[r2SCAN] Au2GeP3 (Pc, #7): computed energy gap = 0.00 eV